First-principles data

* gas-phase dissociative ionization e⁻ + GaMe(OMe) → Ga(OMe)⁺ + CH3 + 2 e⁻: CCSD(T)//ωB97X-D3(BJ) (remark: not checked against measurements) thermochemical threshold energy at 0 K 9.99 eV
* the gas-phase dissociative electron attachment e⁻ + TaF5(SMe2) → TaF5⁻ + Me2S: PBE0-D3(BJ)//ωB97X-D3(BJ) (remark: not checked against measurements) thermochemical threshold energy at 0 K -0.14 eV
* CFBr<sub>2</sub> + I⁻ channel of DEA to gaseous CFBr<sub>2</sub>I: ωB97M-V//ωB97X-D3(BJ) (remark: not checked against measurements) thermochemical threshold energy at 0 K -1.10 eV
* process e⁻ + Si(CF<sub>3</sub>)F<sub>2</sub> → SiF<sub>2</sub>⁻ + CF<sub>3</sub> (DEA, gas phase): PBE0-D3(BJ)//ωB97X-D3(BJ) (remark: not checked against measurements) thermochemical threshold energy at 0 K 1.02 eV